DFT results

## SiCl$_2$ on H-terminated Si$_{0.5}$Ge$_{0.5}$(100)-(2×1), with one H per dimer atom, intact molecule, surface coverage 0.82 nm^-2
r2SCAN+rVV10 results
remark: one random arrangement of the alloy; at best metastable, as a reacted form is lower in r2SCAN+rVV10
shortest adsorbate–surface Si–H distance: 1.76 Å
maximum adsorption-induced Si–Cl bond length change: 0.048 Å